Calculated properties

In₂GaAl₂As₅ (Cm)
functional: DFT (PBE)
CBM effective mass: 0.03 mₑ

HfTi₂N₃ (I4/mmm), neutral Va_N (next to 1 Hf and 5 Ti), supercell of 30 atoms
functional: DFT (PBE)
average displacement of first-nearest-neighbor atoms away from the defect site: 0.093 Å
displacement d_max of the most displaced host atom: 0.100 Å

Cd₃Zn₃SSe₅ (P3m1), neutral Va_Se (site 4 of 5), 36-atom simulation cell, with respect to the elemental phases
functional: DFT (PBEsol)
defect formation enthalpy ΔHf: 2.15 eV

Na5InSe4 (P21/m)
functional: DFT (PBE)
CBM effective mass: 0.21 mₑ